Relaxed structures from a DFT study of an SnS-type monolayer of PbSnSSe (Sn and Se above, Pb and S below)

They can include metastable forms, forms that only their symmetry keeps from distorting, and reference structures, such as a clean host or a free molecule. Many lattices were held, and may come from another functional.

A free-standing sheet (1 Pb, 1 S, 1 Se and 1 Sn atoms), relaxed in r2SCAN+rVV10 with the lattice free:
4
Lattice="4.2832 0 0 0 4.2169 0 0 0 17" pbc="T T F"
Pb 2.449 2.108 7.076
S 0.118 0 7.349
Se 2.227 2.108 9.82
Sn 0.268 0 9.923

A free-standing sheet (1 Pb, 1 S, 1 Se and 1 Sn atoms), relaxed in r2SCAN+rVV10:
4
Lattice="4.2832 0 0 0 4.2169 0 0 0 17" pbc="T T F"
Pb 2.336 2.108 7.09
S 0.195 0 7.336
Se 2.336 2.108 9.835
Sn 0.195 0 9.908

A free-standing sheet (1 Pb, 1 S, 1 Se and 1 Sn atoms), relaxed in r2SCAN+rVV10:
4
Lattice="4.2832 0 0 0 4.2169 0 0 0 17" pbc="T T F"
Pb 2.449 2.104 7.055
S 0.119 0.002 7.329
Se 2.228 2.11 9.799
Sn 0.267 0.001 9.903

A free-standing sheet (1 Pb, 1 S, 1 Se and 1 Sn atoms), relaxed in r2SCAN+rVV10:
4
Lattice="4.2832 0 0 0 4.2169 0 0 0 17" pbc="T T F"
Pb 2.223 2.108 7.033
S 0.271 0 7.307
Se 2.446 2.108 9.777
Sn 0.123 0 9.883

A free-standing sheet (1 Pb, 1 S, 1 Se and 1 Sn atoms), relaxed in r2SCAN+rVV10 with the lattice free:
4
Lattice="4.2335 0 0 0 4.2335 0 0 0 17" pbc="T T F"
Pb 2.309 2.117 7.083
S 0.192 0 7.341
Se 2.309 2.117 9.83
Sn 0.192 0 9.916

A free-standing sheet (1 Pb, 1 S, 1 Se and 1 Sn atoms), relaxed in r2SCAN+rVV10 with the lattice free:
4
Lattice="4.2426 0.01 0 0.01 4.2426 0 0 0 17" pbc="T T F"
Pb 2.378 2.185 7.079
S 0.163 4.203 7.345
Se 2.262 2.069 9.825
Sn 0.232 0.039 9.92

A free-standing sheet (1 Pb, 1 S, 1 Se and 1 Sn atoms), relaxed in r2SCAN+rVV10:
4
Lattice="4.2832 0 0 0 4.2169 0 0 0 17" pbc="T T F"
Pb 2.336 2.183 7.085
S 0.195 4.167 7.34
Se 2.336 2.036 9.83
Sn 0.195 0.048 9.914

A free-standing sheet (1 Pb, 1 S, 1 Se and 1 Sn atoms), relaxed in r2SCAN+rVV10 while held at one point of the path of reversal:
4
Lattice="4.2832 0 0 0 4.2169 0 0 0 17" pbc="T T F"
Pb 2.332 2.108 7.091
S 0.198 0 7.335
Se 2.34 2.108 9.836
Sn 0.192 0 9.908

A free-standing sheet (1 Pb, 1 S, 1 Se and 1 Sn atoms), relaxed in r2SCAN+rVV10 while held at one point of the path of reversal:
4
Lattice="4.2832 0 0 0 4.2169 0 0 0 17" pbc="T T F"
Pb 2.334 2.18 7.062
S 0.195 4.169 7.323
Se 2.336 2.04 9.807
Sn 0.197 0.045 9.896

A free-standing sheet (1 Pb, 1 S, 1 Se and 1 Sn atoms), relaxed in r2SCAN with the lattice free:
4
Lattice="4.3566 0 0 0 4.2204 0 0 0 17" pbc="T T F"
Pb 2.538 2.11 7.034
S 0.088 0 7.309
Se 2.221 2.11 9.774
Sn 0.301 0 9.882

A free-standing sheet (1 Pb, 1 S, 1 Se and 1 Sn atoms), relaxed in r2SCAN:
4
Lattice="4.3566 0 0 0 4.2204 0 0 0 17" pbc="T T F"
Pb 2.376 2.11 7.101
S 0.198 0 7.327
Se 2.376 2.11 9.843
Sn 0.198 0 9.896

A free-standing sheet (1 Pb, 1 S, 1 Se and 1 Sn atoms), relaxed in r2SCAN:
4
Lattice="4.3566 0 0 0 4.2204 0 0 0 17" pbc="T T F"
Pb 2.215 2.11 7.078
S 0.308 0 7.349
Se 2.531 2.11 9.817
Sn 0.095 0 9.922

A free-standing sheet (1 Pb, 1 S, 1 Se and 1 Sn atoms), relaxed in r2SCAN:
4
Lattice="4.3566 0 0 0 4.2204 0 0 0 17" pbc="T T F"
Pb 2.539 2.11 7.034
S 0.088 0 7.309
Se 2.221 2.11 9.774
Sn 0.301 0 9.882

A free-standing sheet (1 Pb, 1 S, 1 Se and 1 Sn atoms), relaxed in r2SCAN with the lattice free:
4
Lattice="4.2539 0 0 0 4.2539 0 0 0 17" pbc="T T F"
Pb 2.32 2.127 7.088
S 0.193 0 7.334
Se 2.32 2.127 9.836
Sn 0.193 0 9.909

A free-standing sheet (1 Pb, 1 S, 1 Se and 1 Sn atoms), relaxed in r2SCAN with the lattice free:
4
Lattice="4.2719 0.0192 0 0.0192 4.2719 0 0 0 17" pbc="T T F"
Pb 2.422 2.229 7.083
S 0.157 4.216 7.342
Se 2.26 2.066 9.826
Sn 0.249 0.055 9.916

A free-standing sheet (1 Pb, 1 S, 1 Se and 1 Sn atoms), relaxed in r2SCAN:
4
Lattice="4.3566 0 0 0 4.2204 0 0 0 17" pbc="T T F"
Pb 2.376 2.216 7.092
S 0.198 4.149 7.336
Se 2.376 2.008 9.833
Sn 0.198 0.068 9.906

A free-standing sheet (1 Pb, 1 S, 1 Se and 1 Sn atoms), relaxed in r2SCAN while held at one point of the path of reversal:
4
Lattice="4.3566 0 0 0 4.2204 0 0 0 17" pbc="T T F"
Pb 2.4 2.11 7.1
S 0.2 0 7.327
Se 2.391 2.11 9.843
Sn 0.157 0 9.896

A free-standing sheet (1 Pb, 1 S, 1 Se and 1 Sn atoms), relaxed in r2SCAN while held at one point of the path of reversal:
4
Lattice="4.3566 0 0 0 4.2204 0 0 0 17" pbc="T T F"
Pb 2.375 2.217 7.071
S 0.198 4.149 7.318
Se 2.376 2.007 9.811
Sn 0.2 0.068 9.888

A free-standing sheet (1 Pb, 1 S, 1 Se and 1 Sn atoms), relaxed in PBEsol:
4
Lattice="4.2037 0 0 0 4.2041 0 0 0 17" pbc="T T F"
Pb 2.293 2.102 7.088
S 0.191 0 7.242
Sn 0.191 0 9.823
Se 2.293 2.102 9.848

A free-standing sheet (1 Pb, 1 S, 1 Se and 1 Sn atoms), relaxed in PBEsol with the lattice free:
4
Lattice="4.2038 0.0001 0 0.0001 4.2038 0 0 0 17" pbc="T T F"
Pb 2.293 2.102 7.12
S 0.191 0 7.274
Se 2.293 2.102 9.879
Sn 0.191 4.203 9.855

A free-standing sheet (1 Pb, 1 S, 1 Se and 1 Sn atoms), relaxed in LDA:
4
Lattice="4.1631 0 0 0 4.1641 0 0 0 17" pbc="T T F"
Pb 2.271 2.082 7.084
S 0.189 0 7.261
Sn 0.189 0 9.827
Se 2.271 2.082 9.829

A free-standing sheet (1 Pb, 1 S, 1 Se and 1 Sn atoms), relaxed in LDA with the lattice free:
4
Lattice="4.1633 0 0 0 4.1633 0 0 0 17" pbc="T T F"
Pb 2.271 2.082 7.127
S 0.19 0 7.306
Se 2.271 2.082 9.872
Sn 0.189 4.163 9.872

A free-standing sheet (4 Pb, 4 S, 4 Se and 4 Sn atoms), loosely relaxed in r2SCAN+rVV10:
16
Lattice="8.5665 0 0 0 8.4338 0 0 0 17" pbc="T T F"
Pb 2.167 2.069 7.079
Pb 6.455 2.071 7.082
Pb 2.172 6.288 7.082
Pb 6.451 6.285 7.08
S 4.496 4.174 7.35
S 0.213 8.391 7.35
S 4.498 8.389 7.35
S 0.214 4.172 7.35
Se 2.387 2.063 9.825
Se 6.668 2.065 9.827
Se 2.385 6.282 9.827
Se 6.671 6.281 9.825
Sn 0.072 4.179 9.926
Sn 4.354 4.175 9.925
Sn 0.072 8.393 9.925
Sn 4.356 8.395 9.925
